Computed values

amorphous In2O3, O atom (bonded to 4 In; 2.93 Å from the defect) at interstitial H (charge +1; as a hydroxyl; nearest metals In at 2.6 Å, In at 2.6 Å, In at 2.6 Å, In at 3.1 Å and In at 3.5 Å) by r2SCAN (remark: such values missed their lab check; a learned potential made the glass; the sign means little, as η is near 1) -> ¹⁷O quadrupole coupling C_Q (eQV_zz/h) 1.65 MHz, electric-field-gradient (EFG) asymmetry η 0.92
rhombohedral BaTiO$_3$, Cr incorporated on the Ti sublattice by HSE06 (remark: this charge state isn't settled) -> minimum Cr–O interatomic distance in charge state -1 2.00 Å, off-center distance of the Cr dopant, charge state -1 0.12 Å
a-Al$_2$O$_3$ (7.2 OH/nm²), H2 adsorbed on a full inhibitor layer of aniline (bound by aniline + OH* → C6H6N* + H2O; 4.5 per nm²), 1.11 nm² surface unit cell by r2SCAN+rVV10 (remark: this method missed its lab check on layers' densities and losses; one patch of a glass that a learned potential made; the slab has a lower form) -> molecular ΔE$_{ads}$ (negative for binding) -0.06 eV
gas-phase ion-pair formation e⁻ + GaMe2(SiMe3) → GaMe2⁺ + SiMe3⁻ + e⁻ by r2SCAN-D4//ωB97X-D3(BJ) (remark: not checked against measurements) -> thermodynamic energy threshold E$_{thr}$ at 0 K 8.06 eV
InGaZnO$_4$ (space group P2/m), Si–vacancy complex (Si$_{Ga}$–V$_{In}$), Ga and Zn ordered in rows, charge -1, spin 1/2, on the In site with 6 O at a mean 2.19 Å, about C1 symmetry, nucleus: In with 6 O at 2.14 to 2.24 Å, 5.06 Å from the atom with the most spin by r2SCAN on HSE06 geometries (remark: the isotropic part lacks core polarization) -> Fermi contact hyperfine parameter a of ¹¹⁵In -6.33 MHz, anisotropic ¹¹⁵In hyperfine interaction constant b (A∥ = a + 2b) 0.27 MHz
HfZrO$_4$ (space group Pc), W incorporated on the Hf sublattice, chemically ordered alloy, most stable configuration at every charge state by HSE06 (remark: the supercell may bias an open shell's anisotropy; not checked against measurements) -> slope of the defect formation energy versus biaxial strain in the (001) plane (tensile positive) for charge state 0 51 meV/%, strain derivative of the defect formation energy under uniaxial tension along [100], charge state 0 22 meV/%
Bi on Ta's site in amorphous Ta2N, mean over sites by PBEsol on r2SCAN geometries (remark: not checked against measurements; a learned potential made the glass; only 1 site gave a value; sites were chosen for an easy hop of the host's atom) -> vacancy exchange barrier with a neighboring Ta vacancy 0.97 eV
Al$_4$Ca (space group I4/mmm), Al vacancy, Wyckoff multiplicity 4, site symmetry 4mm by r2SCAN + dilute-defect thermodynamics (remark: this method missed its lab check on diffusion in compounds) -> effective formation energy at 300 °C in the stoichiometric crystal 0.67 eV, effective formation energy at 300 °C with 0.2 at.% excess Al 0.86 eV, effective formation energy at 300 °C with 0.2 at.% excess Ca 0.10 eV
a-SiO$_2$ (4.1 OH/nm²), Si atom (in C2H6NSi; bonded to H, N and C, and to O of the surface) of the adsorbed product of the step O-SiH(NMe2)2* → O-SiH(NMeCH2)* + HNMe2 (earlier: SiH(NMe2)3 binds at O-H and loses NMe2 as HNMe2), adsorbed at an areal density of 0.69/nm² by r2SCAN ΔSCF on r2SCAN+rVV10 geometries (remark: its lab check passed, but had no case like this; one small patch, and a learned potential made the glass; the surface is metastable, as it has a lower form; the product may have lower forms) -> silicon 2p3/2 ionisation energy referred to the adsorbate-free surface's vacuum level after calibration against a single measured line 107.70 eV, Si 2p3/2 CLS relative to the substrate component -1.16 eV, Si 2p3/2 CLS in the initial-state approximation, relative to the substrate peak -1.02 eV, Si 2p3/2 XPS shift due to final-state effects, measured from the substrate's own peak -0.14 eV
C (space group Fd$\bar{3}$m), substitutional Ni, total magnetic moment 3 μB for q = -1 and 2 μB for q = -2 by HSE06 (remark: such values missed their lab check) -> PL band width W(0 K) for electron capture by the -1 state 0.20 eV, PL FWHM (0 K, hole capture, initial charge -2) 0.23 eV
ScAl7N8 (space group Cm), Ni on Sc's site, an ordered alloy by r2SCAN with HSE06 band edges (remark: this method missed its lab check on levels) -> E$_{ZPL}$ (hole capture, initial charge -1) 2.89 eV, Franck–Condon relaxation energy on hole trapping by the -1 charge state 0.54 eV, ⟨ħω⟩ (h⁺ capture, initial q = -1) 82 meV, S (Huang–Rhys, lower bound) for h⁺ capture at q = -1 6.5, ΔE$_b$ (classical, nonradiative hole capture, q = -1) 2.59 eV, PL FWHM (300 K, hole capture, initial charge -1) 0.51 eV
neutral In–Sb bond hydrolysis in InCl$_2$(H$_2$O)–SbH$_2$ (InSb cluster model) in water, extra explicit H2O: 3, medium: pure water, reaction: hydrolysis by r2SCAN-D4/SMD//B3LYP-D4 (remark: this method missed its lab check; includes the metal's uptake of water; the metal may hold too few waters) -> Gibbs free energy of association of the separated reactants into the reactant complex at 25 °C -2.2 kJ mol⁻¹, Gibbs energy at 25 °C of the hydrogen-transfer transition state TS1 with respect to the infinitely separated reactants 109.6 kJ mol⁻¹, G$_{INT}$ − ΣG(isolated reactants) at 25 °C for the intact-bond intermediate with nothing new on the metal apart from water 67.7 kJ mol⁻¹, ΔG‡(TS2) with respect to the separated reactants for In–Sb bond scission at 25 °C 70.4 kJ mol⁻¹, Gibbs free energy of the product complex relative to the separated reactants at 25 °C 65.9 kJ mol⁻¹